DFT results

At the DFT-PBE level, TaBeB (P-62m) shows a magnetization M of 0.00 μB/atom.

According to DFT-r2SCAN, Mg2MnH7 (Fmm2) has a magnetization M of 0.00 μB/atom.

According to DFT-r2SCAN, Cu5Mn4F18 (C2) has an E_form of -2.30 eV per atom.

According to DFT-r2SCAN, Na6PdI8 (Fm-3m) has a magnetization M of 0.00 μB/atom.

At the DFT-r2SCAN level, K2NiO3 (C2/c) shows a volumetric mass density of 3.45 g/cm^3, an energy above the lowest-energy combination of other phases of 33 meV per atom and an energy of cohesion of 3.74 eV per atom.

At the DFT-PBE level, AgVO3 (Cmme) shows a calculated band gap Eg of 1.36 eV.

According to DFT-PBE, CsNaS (P4/nmm) has an E_form of -1.08 eV per atom.

According to DFT-PBE, ScRh2P (Pnma) has an E_form of -1.06 eV per atom.

At the DFT-PBE level, Fe2WO6 (P42/mmc) shows an E_form of -1.51 eV per atom.

At the r2SCAN+D4 level, CuIrTe2 (P3m1) shows an E_form of -0.01 eV per atom.

According to r2SCAN+rVV10, CsBi2F7 (Fm-3m) has an atomic volume of 18.5 Å3/atom.

At the DFT-r2SCAN level, YPtGe (Imm2) shows an electronic density of states at the Fermi level N(EF) of 0.611 per eV per atom.

According to DFT-r2SCAN, Ca4Pd3Ge (Pmn21) has a magnetization M of 0.00 μB/atom.

According to DFT-r2SCAN, BeZrN2 (P3m1) has a magnetization M of 0.00 μB/atom.

According to G₀W₀@r2SCAN, before the exciton, scheelite-type NaIO4 (I41/a) has a calculated Eg (G0W0, no excitonic correction) of 5.03 eV.

According to BEEF-vdW against the same mixture, CeMgF6 (Fm-3m) (compare: mixture) has an E(compound) − E(competing-phase mixture) in BEEF-vdW of -16 meV per atom.